compound, space group, functional, result
Ca₃Cs₂I₈, "C2/m, #12", r2SCAN+rVV10, volume 49.2 Å³/atom
Co₈H, "R3̄m, #166", DFT-r2SCAN, bulk modulus 205 GPa
InGeSe, "R3̄m, #166", DFT-HSE06, theoretical least direct gap 0.78 eV
cotunnite-type calcium dihydride, -, DFT-HSE06, theoretical band gap 4.06 eV